Calculated properties

PBEsol run on Mg7Zn (Fm-3m) (remark: without LO-TO splitting) finished: maximum zone-center phonon frequency (no LO-TO splitting) = 276 1/cm
PBEsol run on La2Rh (P-3m1) (remark: without LO-TO splitting) finished: maximum zone-center phonon frequency (no LO-TO splitting) = 137 1/cm
r2SCAN run on Ba3MgO (Pm-3m), under biaxial strain of -2% in the (001) plane (remark: without LO-TO splitting) finished: maximum zone-center phonon frequency (no LO-TO splitting) = 152 1/cm
r2SCAN run on In2AlGaB2Sb6 (P1) (remark: without LO-TO splitting) finished: maximum zone-center phonon frequency (no LO-TO splitting) = 542 1/cm
HSE06 run on Ca2PtGaO6 (R-3) (remark: without LO-TO splitting) finished: maximum zone-center phonon frequency (no LO-TO splitting) = 764 1/cm
PBEsol run on ScIrGa2 (Cmcm) (remark: without LO-TO splitting) finished: maximum zone-center phonon frequency (no LO-TO splitting) = 235 1/cm
r2SCAN run on Y2S2Se (Immm), [010], [100] shear strain component = +6.75% (remark: without LO-TO splitting) finished: maximum zone-center phonon frequency (no LO-TO splitting) = 310 1/cm
r2SCAN run on Rb2LaBiS4 (P2/m) (remark: without LO-TO splitting) finished: maximum zone-center phonon frequency (no LO-TO splitting) = 257 1/cm